DFT results

Task: estimate the r2SCAN result for interstitial Ta (Ta_i) diffusion in vanadium aluminum carbide (P6_3/mmc).
Answer: magnetic moment of Ta at the transition state 0 μB, relaxation volume ΔV_rel at the transition state 22.6 Å³, minimum Ta-Al distance at the transition state 2.43 Å and minimum Ta-V distance at the transition state 2.50 Å